First-principles data

Crystal, Space group, Case, Method, Result
monoclinic As2Se3, -, "Bi_As defect, on the 4e site with 3 Se neighbours at a mean 2.43 Å", HSE06, "closest bismuth–selenium distance, charge state 0 2.65 Å; Bi dopant offset from the lattice site at q = 0 0.24 Å"
cristobalite-like GeSe2, I-42d, Bi_Se defect, HSE06, "closest bismuth–selenium distance, charge state +3 2.82 Å; Bi dopant offset from the lattice site at q = +3 1.87 Å; closest bismuth–germanium distance, charge state +1 2.76 Å; Bi dopant offset from the lattice site at q = +1 1.02 Å; closest bismuth–germanium distance, charge state 0 2.69 Å; Bi dopant offset from the lattice site at q = 0 0.59 Å"